First-principles data

| Formula | Symmetry | Case | Method | Remark | Result |
|---|---|---|---|---|---|
| VMoP2 | P-3m1 | - | TASK | - | density of states within about 0.4 eV of the Fermi energy 0.409 states/eV per atom |
| tetragonal IrRh4In5 | P4/mmm | (110) facet, d_slab = 8.8 Å | DFT (r2SCAN) | - | vacuum work function 4.6 eV |
| tetragonal LaRh4Sn6 | I-42m | (001) facet, d_slab = 14.4 Å | HSEsol | doubtful: it includes the strain energy of another functional's geometry | surface energy σ 1.3 J m-2 |
| trigonal LaAgSeSO8 | P3m1 | - | hybrid DFT (HSE06) | - | calculated bandgap energy 4.9 eV |
| rhombohedral Sc4IrCo2 | R-3m | substitutional Al on the Co site (Al_Co), 1 of 8 replaced | DFT (r2SCAN) | - | energy of substitution -0.6 eV |
| monoclinic In3Al5PAs7 | Pm | neutral As vacancy (V_As) (site 2 of 7), 32-atom cell, chemical potentials of the pure elements | hybrid DFT (HSE06) | doubtful: it includes the strain energy of another functional's geometry | formation enthalpy 3.7 eV |
| CdZn2SeTe2 | I-4m2 | (100) surface, 10.7 Å film | hybrid DFT (HSE06) | - | EA 3.6 eV |
| tetragonal Ti2Ag5 | I4/mmm | (110) facet, d_slab = 10.2 Å | SevenNet-0 (machine-learned potential) | - | surface energy σ 1.1 J m-2 |